DFT results

- hydroxylated α-cristobalite SiO2(101) (single silanols, 4.9 OH/nm²), surface O atom (bonded to Si, and to In of the adsorbate; accepting an H bond from O; 0.4 Å below the adsorbate-free surface's top heavy atom) beside the adsorbed product of the step O-InMe2* + NH3 → O-InMe(NH2)* + CH4 (earlier: InMe3 binds at O-H and loses Me as CH4), coverage 0.61 × 10¹⁴ cm⁻²: r²SCAN on r²SCAN+rVV10 geometries (remark: the product may have lower forms) net Bader charge of the oxygen atom in the ground state -1.50 e, final-state Bader charge of O, including the core-hole charge -0.85 e
- CH2OH(ads) → CHOH(ads) + H(ads) on HfSi(210) (Si termination, b < c < a setting): rev-vdW-DF2 (remark: not checked against measurements) reaction energy at infinite separation of the adsorbed species -0.05 eV
- diamond cubic silicon (Fd-3m, cubic), B–Ni complex (B_Si–Ni_i), charge 0, spin 1/2, about Cs symmetry, nucleus: Si with 4 Si at 2.36 to 2.44 Å and 1 Ni at 2.44 Å, 2.44 Å from the atom with the most spin, mean of 2 alike: PBEsol on HSE06 geometries (remark: another electronic state than HSE06's) atomic spin population (Voronoi partitioning) 0.021 electrons
- amorphous Al2O3 with 7.2 OH per nm², C atom (bonded to 2 H, O and C; one of 4 alike) of intact adsorbed Hf(OEt)4, coverage 0.45 per nm²: r²SCAN on r²SCAN+rVV10 geometries (remark: one small patch, and a learned potential made the glass; the surface is metastable, as it has a lower form; a bond of the surface opens) net Bader charge of the carbon atom in the ground state 0.61 e, final-state Bader charge of C, including the core-hole charge -0.51 e, adsorbate Bader electron gain in the core-hole state (overstates charge transfer) 0.09, difference between the highest and lowest initial-state C 1s shifts of like atoms 0.16 eV
- interstitial H near the interface of orthorhombic Hf0.5Zr0.5O2(100) on amorphous Al2O3, 0.1 Å into the amorphous Al2O3 from interface 1, bonded to 1 O at charge +1, bonded to 2 Al at charge -1: HSE06 (remark: one site in one model; a metastable level; the H stays a proton, with its electrons on the stack's own atoms; its depth differs with its charge; this method missed its lab check) ε(0/-1) above the valence band of orthorhombic-phase Hf0.5Zr0.5O2 2.99 eV, ε(0/-1) below the CBM of orthorhombic Hf0.5Zr0.5O2 2.58 eV, Et − Ev (0/-1), a-Al2O3 2.65 eV, conduction band minimum of amorphous Al2O3 minus the (0/-1) charge transition level 2.79 eV
- bond scission in Ru(CO)5* to give Ru(CO)4* and CO* on Al-terminated RuAl(100) with a pre-existing Ru adlayer of 22.3 atoms per nm², surface cell area 1.61 nm²: optB88-vdW//rev-vdW-DF2 (remark: the same calculation in rev-vdW-DF2 missed its lab check on clean surfaces' barriers; the program warned about an electronic state; the search may have missed a lower arrangement of the layer; no saddle was found on the path) barrier along the proposed path, relative to the gas-phase reactant -5.65 eV, adsorbate-induced change in the proposed pathway's maximum energy with respect to the clean surface (gas reference) -3.62 eV
- CH3CHI adsorbate on Rh(111) precovered with ethylcyclopentadienyl at an areal density of 1.9 nm⁻², surface cell area 1.57 nm²: rev-vdW-DF2 (remark: this method missed its lab check on clean surfaces) reaction energy to form it from the gases CH4, HI and H2 0.95 eV
- monoclinic zirconia (P2_1/c, monoclinic), Sc–Sc complex (Sc_Zr–Sc_Zr), charge -1, spin 1/2, about C1 symmetry, nucleus: Sc with 7 O at 2.06 to 2.35 Å, part of the defect, 2.19 Å from the atom with the most spin: HSE06 (remark: transition-metal guests' couplings missed their lab check; this charge is never the stable one) weakest principal component of the scandium-45 hyperfine interaction -12.8 MHz, intermediate-magnitude principal value of the ⁴⁵Sc hyperfine tensor -13.2 MHz, scandium-45 principal hyperfine parameter of greatest magnitude -13.7 MHz, ⁴⁵Sc hyperfine A_iso (core-polarization term) 1.29 MHz
- the aqueous cleavage of the Ge-O bond of Ge(OH)3-OGe(OH)3 (a cluster model of GeO2) by H3PO4, 6 further explicit waters, etchant at 1 mol/L, an alternative to the lowest path found, associative path: r²SCAN-D4/SMD//B3LYP-D4 (remark: this method missed its lab check; rough, as a constrained structure stands in for a saddle) Δ‡G at 25 °C (greatest increase from the reactants or any preceding local minimum) 39.8 kJ/mol
- regular O atom near the interface of Al2O3 on cation-terminated In0.5Ga0.5As(001), 0.8 Å into the amorphous Al2O3 from interface 2, the lower cation-terminated (001) face of In0.5Ga0.5As against Al2O3, total charge +1, reaction: H in a bond of the channel → H on the interface's O: r2SCAN (remark: one path at one site in one model; the bonds that change differ from those named; the products have a lower arrangement; not checked against measurements) Ea,rev 0.86 eV, reaction energy, ΔE 0.05 eV
- gaseous Y(NMe2)2(OH), name: bis(dimethylamido)(hydroxo)yttrium: ωB97M-V//ωB97X-D3(BJ) energy change of the cation on relaxation from the neutral geometry -0.62 eV, energy of the relaxed anion relative to the anion at the neutral geometry -0.20 eV
- Ge(110):F with one F per top Ge, etch step (*Ge)GeF3 + H(g) → *Ge• + GeHF3(g) (H• breaking the last Ge-Ge back bond; once the site has reacted with 2 F2), 1.36 nm² surface cell: HSE06-D3(BJ)//r²SCAN+rVV10 (remark: this method missed its lab check on barriers; a barrierless path may exist; other bonds change too; semilocal DFT tends to lower or remove radicals' barriers) effective barrier including desorption, defined as the largest rise from any state to a later state 0.62 eV